- Ti2MoSi2 (space group P4/mbm): r2SCAN Ti-3d N(EF) per eV per Ti atom 0.45, Mo-4d N(EF) per eV per Mo atom 0.49, Si-3p N(EF) per eV per Si atom 0.073
- Na2ZnS2 (space group Ibam): r2SCAN splitting of the top two valence bands 0.00 eV